{"formula": "Ga2NAs", "sg": "Cm", "xc": "PBEsol", "density of states within about 0.4 eV of the Fermi level [states/eV per atom]": 0.099}
{"formula": "Ba1 Ca2 O9 Sc1 Ti2", "sg": "P-3m1", "xc": "r²SCAN", "density [g/cm³]": 4.450, "mean distance to the nearest neighbour [Å]": 2.090, "lattice constant a [Å]": 5.633, "lattice constant c [Å]": 6.820, "mean distance from Ba to its 12 nearest neighbours [Å]": 2.835, "mean distance from Ca to its 12 nearest neighbours [Å]": 2.796}
{"formula": "Hf6Zr2Ti2Se19Cl", "case": "sheet", "xc": "HSE06", "work function [eV]": 4.91}
{"formula": "YNi2Zn3", "sg": "P6/mmm", "xc": "r²SCAN", "density of states within about 0.4 eV of the Fermi level [states/eV per atom]": 0.568}
{"formula": "(010) Ni1 P1 S1 surface", "sg": "P2_1/c", "case": "thickness t = 8.2 Å", "xc": "r²SCAN", "mean distance to the nearest neighbour [Å]": 2.182, "distance between the film's outermost nuclei [Å]": 6.827, "shortest distance between two atoms [Å]": 2.107}
{"formula": "PdAg2GaF6", "sg": "P-1", "case": "(110) surface, 9.7 Å film", "xc": "HSE06", "remark": "doubtful: the cells may differ in a second way, such as a distortion that only some of them made, so their differences needn't come from the stated change", "work function [eV]": 6.23}
{"formula": "(10-10) Ge2 Ni3 Zr1 surface", "sg": "P6_3/mmc", "case": "thickness t = 10.3 Å", "xc": "HSE06", "remark": "doubtful: it includes the strain energy of another functional's geometry", "surface energy [J/m2]": 2.03}
{"formula": "(110) Au2 Ge4 Y3 surface", "sg": "C2/m", "case": "thickness t = 8.0 Å", "xc": "LDA", "work function [eV]": 3.90}
{"formula": "Ti3AlN2 MAX phase", "case": "neutral vacant Al site, 48 atoms per supercell, pure elements as reference", "xc": "r2SCAN+rVV10", "formation energy [eV]": 3.60}
{"formula": "pentatitanium trisilicide (Ti5Si3)", "sg": "I4/mcm", "xc": "LDA", "density of states within about 0.4 eV of the Fermi level [states/eV per atom]": 1.076}
{"formula": "C1 In2 La6", "sg": "Fm-3m", "case": "Cd at the In position, site fraction 1/8", "xc": "r²SCAN", "lattice constant a [Å]": 10.34, "mean distance from the doped site to its 12 nearest neighbours [Å]": 3.674, "change in volume per atom [%]": -0.037}
{"formula": "TaNb2Mo3Co15Pt3", "sg": "P1", "xc": "PET-OMat-S (machine-learned potential)", "volume [Å³/atom]": 12.5}
{"formula": "Al3 Co1 Ru2", "sg": "Fmmm", "case": "Ga at the Al position (next to 2 Co and 6 Ru), site fraction 1/12", "xc": "r²SCAN", "lattice constant a [Å]": 5.860, "lattice constant b [Å]": 5.861, "lattice constant c [Å]": 17.72, "mean distance from the doped site to its 8 nearest neighbours [Å]": 2.550, "change in volume per atom [%]": 0.132}
{"formula": "Hf2 Se10 Sn2 Ta1", "sg": "C2/m", "xc": "r2SCAN+D3(BJ)", "lattice constant a [Å]": 14.06, "lattice constant b [Å]": 3.720, "lattice constant c [Å]": 14.66, "density [g/cm³]": 6.791, "mean distance to the nearest neighbour [Å]": 2.635, "β of the conventional cell [°]": 93.53}
{"formula": "Ag1 Pd3 S4", "sg": "P4_2/m", "xc": "HSE06", "calculated gap between filled and empty levels [eV]": 0.000}
{"formula": "La3AuAg3", "sg": "Imm2", "case": "(100) surface, 9.3 Å film", "xc": "HSE03", "work function [eV]": 3.09}
{"formula": "nickel disulphide (NiS2)", "case": "Pt at the Ni position in a sheet, site fraction 1/8", "xc": "TASK", "ionization potential [eV]": 5.30}
{"formula": "Sn1 Ti2", "sg": "P6_3/mmc", "case": "Pd at the Sn position, 8.33% Pd doping", "xc": "PBEsol", "density of states within about 0.4 eV of the Fermi level [states/eV per atom]": 1.018}
{"formula": "Al1 Cu1 Hg2 Se4", "sg": "I-4", "xc": "CAM-B3LYP", "calculated widest gap near the Fermi level [eV]": 3.333, "calculated gap between filled and empty levels [eV]": 3.333}
{"formula": "Br1 Cl1 Zr1", "sg": "R3m", "case": "two-dimensional crystal, 3 layers thick", "xc": "LDA", "remark": "doubtful: the gap is so narrow that the bands may be inverted", "electron effective mass [m_e]": 0.79}
{"formula": "gallium orthovanadate (GaVO4)", "sg": "Cmcm", "case": "(110) slab, thickness t = 9.2 Å", "xc": "r2SCAN+rVV10", "ionization potential [eV]": 4.35}
{"formula": "PtCoO2", "sg": "R-3m", "case": "Si substituting for Co, 1 in 7", "xc": "r²SCAN", "substitution energy [eV]": -2.74}
{"formula": "In1 Sc1 Te3", "sg": "Cc", "xc": "PBE0", "calculated widest gap near the Fermi level [eV]": 1.790, "calculated gap between filled and empty levels [eV]": 1.790}
{"formula": "Al4 As2 P1 Sb1", "sg": "I-4", "xc": "r²SCAN", "formation energy [eV/atom]": -0.53}